Computed values

formula & case & method & remark & result \\
\hline
Ir(111), with a quarter layer of O in fcc hollows (2×2) & Xe atom (bonded to Ir of the surface) of reacted XeF2 (split into Xe (on Ir) and 2 × F (on Ir)), coverage 0.98 per nm² & r2SCAN ΔSCF on r2SCAN+rVV10 geometries & not checked against measurements; other products may be lower & work-function-corrected Xe 3d5/2 binding energy shift vs. Xe with 2 bonded F neighbours in XeF$_{2}$ vapour (Φ of the adsorbate-free surface added) -4.60 eV; initial-state (IS) shift of the Xe 3d5/2 core-electron binding energy from that of Xe attached to 2 F in gaseous XeF$_{2}$, corrected by adding the adsorbate-free surface's work function -2.14 eV; screening contribution to the Xe 3d5/2 binding energy shift with respect to Xe bound to 2 F in gaseous XeF$_{2}$, with the work function of the adsorbate-free surface added -2.46 eV \\
(2×2)-O/Ru(0001) (0.25 ML, hcp hollow) & Xe atom (bonded to Ru of the surface) of reacted XeF2 (split into Xe (on Ru) and 2 × F (on Ru)), adsorbed at a surface density of 0.99 × 10¹⁴ per cm² & RPBE ΔSCF on r2SCAN+rVV10 geometries & not checked against measurements; other products may be lower & work-function-corrected Xe 3d5/2 binding energy shift vs. Xe with 2 bonded F neighbours in XeF$_{2}$ vapour (Φ of the adsorbate-free surface added) -4.45 eV \\